Calculations on Cd2BeSeTe2 (space group Imm2) (at the lattice parameters of BeZn2SeTe2) with DFT-r2SCAN (remark: doubtful) yield a directional harmonic mean hole mass ⟨1/mh*⟩⁻¹ of 0.293 mₑ.
Calculations on Al3Ga2InAs6 (space group P3m1) with r²SCAN+D3(BJ) yield a directional harmonic mean hole mass ⟨1/mh*⟩⁻¹ of 0.269 mₑ.
With BEEF-vdW, we obtain for Al2MgSe4 (space group Ima2) (atomic ordering with C2 symmetry) a directional harmonic mean hole mass ⟨1/mh*⟩⁻¹ of 0.866 mₑ, a highest Γ-point phonon frequency of the simulation cell of 397.7 cm-1 and a relative energy E_rel (reference: P-42m ordering) of 28.61 meV per atom.
Calculations on Pb2SeBr2 (space group R-3m) (-3.6% uniaxial strain along [1-100], other dimensions held) with DFT (LDA) yield a directional harmonic mean hole mass ⟨1/mh*⟩⁻¹ of 0.419 mₑ.
Calculations on SnIrTiLi (space group F-43m) (at the lattice parameters of LiHfIrSn) with BLYP yield a directional harmonic mean hole mass ⟨1/mh*⟩⁻¹ of 0.866 mₑ, a polycrystalline shear modulus in the Voigt-Reuss-Hill approximation of 32.79 GPa, a polycrystalline Young's modulus (Hill) of 88.26 GPa, a second-order elastic constant C11 of 132.5 GPa and a second-order elastic constant C12 of 77.01 GPa.
With vdW-DF3-opt2, we obtain for C10H2Cl2O2S2 (space group C2/c) a directional harmonic mean hole mass ⟨1/mh*⟩⁻¹ of 1.716 mₑ.
With mTASK, we obtain for Al2In3AsSb4 (space group Imm2) a directional harmonic mean hole mass ⟨1/mh*⟩⁻¹ of 0.154 mₑ and a median optical transition energy of 4.457 eV.
Calculations on Hf2BiKO6 (space group R3) with LDA+U (remark: doubtful) yield a directional harmonic mean hole mass ⟨1/mh*⟩⁻¹ of 1.919 mₑ.
With r²SCAN+rVV10, we obtain for ordered Sc0.5In0.5N (space group P3m1) (-3.6% [0001] uniaxial strain) a directional harmonic mean hole mass ⟨1/mh*⟩⁻¹ of 0.560 mₑ.
With DFT-PBEsol, we obtain for Be8CoIrAl2 (space group P-4m2) (at 1.5 GPa) a directional harmonic mean hole mass ⟨1/mh*⟩⁻¹ of 0.320 mₑ and a median optical transition energy of 2.845 eV.
With TPSS, we obtain for Zn2SiO4 (zinc silicate) (space group I-42d) (remark: doubtful) a directional harmonic mean hole mass ⟨1/mh*⟩⁻¹ of 2.753 mₑ.
Calculations on Sr2AlNbO6 (space group Fm-3m) (+1.5% biaxial strain in the (111) plane) with BEEF-vdW (remark: doubtful: the result may have an error that comes from the set-up or the analysis) yield a directional harmonic mean hole mass ⟨1/mh*⟩⁻¹ of 1.291 mₑ.